Calculated properties

r2SCAN+rVV10 predicts that the reaction MoCl5 → MoCl4* + Cl* at a full inhibitor layer of ethanol (bound by EtOH → C2H5O* + ½ H2; 5.7 per nm²), less one molecule per cell, on bare Ru(0001) slab (1.57 nm² supercell) (remark: an unconfirmed saddle; the inhibitors move aside, over an unknown barrier) has a Bader charge of the reacting Ru atom at the transition state of 0.12 e, a Bader charge of the reacting Mo atom at the transition state of 1.48 e and a Bader charge of the reacting Cl atom at the transition state of -0.52 e.